Calculated properties

## diamond cubic silicon in Fd-3m, #227, nickel–bismuth defect pair (Ni_i–Bi_Si), net spin 0 μB at charge +1 and 1 μB at charge 0
HISS results
remark: the pair isn't bound at some charges; depends on the cell's size; such values missed their lab check
Franck–Condon relaxation energy in charge state +1 after a vertical transition from charge state 0: 0.02 eV
SHR in charge state +1, from the geometry of charge state 0: 0.72
ħΩ (charge +1, +1/0 configuration coordinate): 29 meV
Franck–Condon relaxation energy in charge state 0 after a vertical transition from charge state +1: 0.02 eV
SHR in charge state 0, from the geometry of charge state +1: 0.67
ħΩ (charge 0, +1/0 configuration coordinate): 26 meV

## bixbyite In2O3 in Ia-3, Na on In's site, charge 0, C2 symmetry, atom: the defect's O, with 1 O, 1 Na and 2 In as neighbours
r²SCAN results
highest single-atom vibrational wavenumber with all other atoms frozen: 598 cm-1
Einstein wavenumber along the intermediate principal axis (all other atoms fixed): 346 cm-1
lowest vibrational wavenumber from the single-atom partial Hessian (all other atoms frozen): 345 cm-1

## initially bare Ag(111), after adsorbing 3.5 F per nm², reaction F(g) → F(surface), 0.86 nm² cell
RPBE//r2SCAN+rVV10 results
remark: r2SCAN+rVV10 missed its lab check
average ΔE of reaction over the coverage range from zero to the present coverage: -3.20 eV

## Sb on Cu's site in amorphous Cu50Ta50, mean over sites
r²SCAN results
remark: not checked against measurements; a learned potential made the glass; only 1 site gave a value; sites were chosen for an easy hop of the host's atom
impurity–vacancy binding energy with a neighboring V_Cu (positive values mean attraction): 0.17 eV
hopping barrier to a neighbouring vacant Cu site: 1.13 eV

## subsurface hydrogen occupying an interstitial position in Mo(111), the most weakly bound atom of an adsorbed layer of 9.7 H atoms/nm² (5 per cell), with the others left on the surface, most stable site up to 2.15 Å deep
rev-vdW-DF2 results
z(H) − z(top atoms of clean surface): -2.84 Å
minimum H–Mo interatomic distance: 1.84 Å
r(H···H) to the closest other H in the layer: 3.14 Å
Bader net atomic charge Q(H): -0.47 e

## gaseous Hf(vinyl)(NMe2)3⁻, doublet, anion of: tris(dimethylamido)(vinyl)hafnium
ωB97X-D3(BJ) results
remark: the ion is at best metastable
zero-point energy: 7.628 eV

## bilayer of GaSe-type Ga2SSe (S-Ga-Ga-Se from the bottom) on H-MoTe2 in AbA AbbA stacking, sites lettered from the bottom, anions in capitals, strained to a common lattice
HSE06-D3(BJ) on r2SCAN+rVV10 geometries results
remark: not checked against measurements; sensitive to the layer spacing, which this method didn't relax
energy relative to AbA BccB stacking: 129.39 meV per unit cell

## zinc-blende SiGe in F-43m, #216, niobium atom occupying a silicon lattice site (Nb_Si), an ordered alloy, in its lowest form at each charge
DD-r2SCAN results
remark: not checked against measurements
P_min (q = +1, EF at VBM), lowest principal value of the elastic dipole tensor Pij (P > 0 for expansion): -9.1 eV
second-largest principal value of the elastic dipole tensor Pij at q = +1 with the Fermi level at the valence band edge (positive sign for expansion): 6.5 eV
largest principal value of the elastic dipole tensor in charge state +1 with the Fermi level at the VBM (positive for lattice expansion): 6.5 eV